Calculated properties

SCAN run on BaAs2P (C2/m) (remark: doubtful: it includes the strain energy of another functional's geometry) finished: formation enthalpy = -0.77 eV atom⁻¹
LAK run on CsHg2TlSe4 (I222, No. 23) finished: formation enthalpy = -0.45 eV atom⁻¹